Simulation summary

## hydrogen solute at the Σ9 (114)[1-10] coincidence-site-lattice symmetric tilt boundary in bcc tungsten, solute coverage of one atom per 0.85 nm²
RPBE results
remark: the same calculation in r2SCAN missed its lab check
min E_seg vs. interstitial solute in bulk W (E_seg < 0: segregation favored): -1.02 eV